DD-PBE0 on HSE06 geometries run on cassiterite (tin dioxide), F–N complex (F_O–N_O), charge +1, spin 1/2, about C2v symmetry, nucleus: Sn with 4 O at 2.01 to 2.05 Å, 1 N at 2.09 Å and 1 F at 2.24 Å, 2.09 Å from the atom with the most spin, mean of 2 alike (remark: the isotropic part lacks core polarization) finished: isotropic ¹¹⁹Sn hyperfine coupling constant A_iso = 425 MHz, anisotropic part (A∥ − a)/2 of the ¹¹⁹Sn hyperfine interaction = 10.0 MHz